Computed values

According to r²SCAN, Ca₂Ga₃Pt₄Sc in P4̄m2 has a real part ε1 of the complex permittivity for 633 nm light of -6.0 and an optical dielectric constant (imaginary part, 633 nm) of 15. At the r²SCAN level, Al₃Ga₄Sr in P4/mmm shows a real part ε1 of the complex permittivity for 633 nm light of -6.5 and an optical dielectric constant (imaginary part, 633 nm) of 25. According to r²SCAN+U, AgCuF4 in I4/mcm has a real part ε1 of the complex permittivity for 633 nm light of 1.8 and an optical dielectric constant (imaginary part, 633 nm) of 0.32. According to r²SCAN, Cu₅Pt₆Sn in Cmmm has a real part ε1 of the complex permittivity for 633 nm light of -4.7 and an optical dielectric constant (imaginary part, 633 nm) of 19. At the r²SCAN level, HfCu4Si2 in P42/mnm shows a real part ε1 of the complex permittivity for 633 nm light of 0.96 and an optical dielectric constant (imaginary part, 633 nm) of 15. At the r²SCAN level, Mg₂Ni₃P in P6₃/mmc shows a real part ε1 of the complex permittivity for 633 nm light of -2.1 and an optical dielectric constant (imaginary part, 633 nm) of 14. At the r²SCAN level, AlMgPt₂Sr in I4̄m2 shows a real part ε1 of the complex permittivity for 633 nm light of -6.9 and an optical dielectric constant (imaginary part, 633 nm) of 13. According to r²SCAN, Ir₂RuY₅ in Pbam has a real part ε1 of the complex permittivity for 633 nm light of 4.7 and an optical dielectric constant (imaginary part, 633 nm) of 21. At the r²SCAN+rVV10 level, Sr2RhN in P4/mmm shows a real part ε1 of the complex permittivity for 633 nm light of 1.2 and an optical dielectric constant (imaginary part, 633 nm) of 7.0. At the r²SCAN level, Ir₂Ta in Cmmm shows a real part ε1 of the complex permittivity for 633 nm light of 16 and an optical dielectric constant (imaginary part, 633 nm) of 32. At the r²SCAN level, Fe₂GdSi₂ in I4/mmm shows a real part ε1 of the complex permittivity for 633 nm light of 2.5 and an optical dielectric constant (imaginary part, 633 nm) of 16. According to r²SCAN, GaLi in Fd3̄m has a real part ε1 of the complex permittivity for 633 nm light of 11 and an optical dielectric constant (imaginary part, 633 nm) of 27. At the r²SCAN level, ZrSiSe in P4/nmm shows a real part ε1 of the complex permittivity for 633 nm light of 11 and an optical dielectric constant (imaginary part, 633 nm) of 11. At the r²SCAN level, In₆La₅Mg in Immm shows a real part ε1 of the complex permittivity for 633 nm light of -3.5 and an optical dielectric constant (imaginary part, 633 nm) of 27. According to r²SCAN, Mg2NiZn2 in Ibam has a real part ε1 of the complex permittivity for 633 nm light of -17 and an optical dielectric constant (imaginary part, 633 nm) of 21. At the r²SCAN level, Sr3Pt4Sn4 in I-43m shows a real part ε1 of the complex permittivity for 633 nm light of -7.2 and an optical dielectric constant (imaginary part, 633 nm) of 13.